Computed values

DFT (r2SCAN) run on MgZnSn (space group Cmc21, orthorhombic), substitutional Cd impurity at the Zn site, 1 in 8 finished: a-axis lattice constant = 4.494 Å, length of lattice vector b = 7.806 Å, c = 7.363 Å, avg. dopant–NN distance (7 neighbors) = 2.892 Å, relative change in volume per atom = 1.885 %
DFT (r2SCAN) run on MoMnFeAl (space group P4mm, tetragonal) finished: a-axis lattice constant = 2.934 Å, c = 5.775 Å